formula	symmetry	case	functional	remark	result	expt.
Cs2Na2Mg4SbAs3	I4mm	-	r2SCAN	-	unit-cell parameter a 6.421 Å; lattice constant c 17.90 Å; ρ 3.401 g cm⁻³; mean nearest-neighbour distance 2.974 Å; shortest Mg–X distance (X in the first shell) 2.671 Å; longest center-to-vertex distance in the Mg coordination polyhedron 3.289 Å	-
RuCoPbO6	P312	-	r2SCAN	-	unit-cell parameter a 5.038 Å; lattice constant c 4.910 Å; ρ 7.128 g cm⁻³; mean nearest-neighbour distance 1.923 Å; shortest Co–X distance (X in the first shell) 1.858 Å; longest center-to-vertex distance in the Co coordination polyhedron 1.858 Å	-
InGaAs2	P3m1	-	r2SCAN	-	unit-cell parameter a 4.151 Å; lattice constant c 6.863 Å; ρ 5.421 g cm⁻³; mean nearest-neighbour distance 2.506 Å; minimum Ga–neighbor distance d_min 2.458 Å	-
RbBrF2	P6_3/mmc	-1% isotropic strain within the (0001) plane	HSE06	-	unit-cell parameter a 4.546 Å; lattice constant c 12.36 Å; ρ 3.053 g cm⁻³; mean nearest-neighbour distance 2.185 Å; shortest Br–X distance (X in the first shell) 1.961 Å; longest center-to-vertex distance in the Br coordination polyhedron 1.961 Å	-
Al3BP3Sb	Amm2	-	r2SCAN	-	unit-cell parameter a 3.831 Å; lattice parameter b 7.653 Å; lattice constant c 10.95 Å; ρ 3.169 g cm⁻³; mean nearest-neighbour distance 2.220 Å	-
KNa2VO4	I-42m	at a pressure of 5 GPa	HSE06	-	unit-cell parameter a 5.643 Å; lattice constant c 6.936 Å; ρ 3.008 g cm⁻³; mean nearest-neighbour distance 1.961 Å; shortest Na–X distance (X in the first shell) 2.222 Å; longest center-to-vertex distance in the Na coordination polyhedron 2.222 Å	-
GeSi3	Cmcm	-1.5% isotropic strain within the (001) plane	r2SCAN	-	unit-cell parameter a 7.649 Å; lattice parameter b 10.80 Å; lattice constant c 3.914 Å; ρ 3.221 g cm⁻³; mean nearest-neighbour distance 2.338 Å; shortest Si–X distance (X in the first shell) 2.325 Å	-
diamond cubic tin	-	-	r2SCAN	-	unit-cell parameter a 6.568 Å; ρ 5.566 g cm⁻³; mean nearest-neighbour distance 2.844 Å; shortest Sn–X distance (X in the first shell) 2.844 Å; longest center-to-vertex distance in the Sn coordination polyhedron 2.844 Å	a = 6.46 Å (gray tin, diamond, 298 K), density = 5765 kg/m³ (α-Sn, 274 K)
barium zincate	Cmcm	at a pressure of 15 GPa	r2SCAN	-	unit-cell parameter a 3.362 Å; lattice parameter b 11.63 Å; lattice constant c 5.658 Å; ρ 7.043 g cm⁻³; mean nearest-neighbour distance 2.108 Å; shortest Ba–X distance (X in the first shell) 2.646 Å	-
fluorine	R-3m	-	HSE06+D3	doubtful: two programs disagree under rVV10	unit-cell parameter a 3.163 Å; lattice constant c 10.94 Å; mean nearest-neighbour distance 1.389 Å; shortest F–X distance (X in the first shell) 1.389 Å; longest center-to-vertex distance in the F coordination polyhedron 1.389 Å	-
TiSi4C5	P3m1	-	r2SCAN	-	unit-cell parameter a 3.115 Å; lattice constant c 12.93 Å; ρ 3.365 g cm⁻³; mean nearest-neighbour distance 1.902 Å	-
BaCdAu2Zn	F222	-	PBEsol	-	unit-cell parameter a 6.174 Å; lattice parameter b 6.222 Å; lattice constant c 12.25 Å; ρ 10.01 g cm⁻³; mean nearest-neighbour distance 2.875 Å; mean interatomic distance between cadmium and its 4 nearest neighbouring atoms 2.746 Å	-
TiMnRhGe	F-43m	-	r2SCAN	-	unit-cell parameter a 5.942 Å; ρ 8.813 g cm⁻³; mean nearest-neighbour distance 2.573 Å	-
Pb3S2Se	P-3m1	-	PBEsol	-	unit-cell parameter a 4.220 Å; lattice constant c 10.33 Å; ρ 7.966 g cm⁻³; mean nearest-neighbour distance 2.971 Å	-
PtAl4Ge	P4/mmm	-	r2SCAN	-	unit-cell parameter a 4.269 Å; lattice constant c 5.857 Å; ρ 5.843 g cm⁻³; mean nearest-neighbour distance 2.554 Å	-
TaVGa	Imma	-1% isotropic strain within the (100) plane	r2SCAN	-	unit-cell parameter a 4.988 Å; lattice parameter b 4.999 Å; lattice constant c 7.182 Å; ρ 11.19 g cm⁻³; mean nearest-neighbour distance 2.641 Å; shortest V–X distance (X in the first shell) 2.494 Å	-